Computed values

crystal  space group  functional  net moment [μB/atom]
Mo4CoNb3  #123  r2SCAN  0.25